Computed values

When amorphous Al0.65Si0.13Hf0.12Sr0.1O1.575 is calculated with r2SCAN+rVV10 (remark: a learned potential made the glass), the constant-volume specific heat (harmonic approximation, 500 K) is 0.703 J/(g K) and the constant-volume specific heat (harmonic approximation, 600 K) is 0.738 J/(g K).
When B17Ni63Si20 glass is calculated with DFT (r2SCAN) (remark: a learned potential made the glass), the constant-volume specific heat (harmonic approximation, 100 K) is 0.236 J/(g K), the constant-volume specific heat (harmonic approximation, 150 K) is 0.340 J/(g K), the constant-volume specific heat (harmonic approximation, 200 K) is 0.406 J/(g K), the constant-volume specific heat (harmonic approximation, 250 K) is 0.449 J/(g K), the constant-volume specific heat (harmonic approximation, 300 K) is 0.477 J/(g K) and the constant-volume specific heat (harmonic approximation, 400 K) is 0.509 J/(g K).
We ran r2SCAN+rVV10 on amorphous Hf0.76Al0.18La0.06OxNy (N/(N+O) = 0.24) (remark: a learned potential made the glass) and found that its constant-volume specific heat (harmonic approximation, 500 K) is 0.339 J/(g K) and its constant-volume specific heat (harmonic approximation, 600 K) is 0.351 J/(g K).
When amorphous Hf0.63Ti0.27Ta0.1O2.05 is calculated with r2SCAN+rVV10 (remark: a learned potential made the glass), the constant-volume specific heat (harmonic approximation, 500 K) is 0.382 J/(g K) and the constant-volume specific heat (harmonic approximation, 600 K) is 0.396 J/(g K).